Simulation summary

Within HSE06 hybrid DFT, CaO3Zr in I4/mcm is found to have an E_f of -3.4 eV/atom. Experimentally, CaO3Zr (Pnma) has a formation enthalpy of -1765.2 kJ/mol (298 K).
Ge4Si5C3 in P3m1 (+0.8% biaxial strain in the (0001) plane) was studied in HSE06 hybrid DFT, where its DOS within ~0.4 eV of EF equals 0.056 states/eV per atom.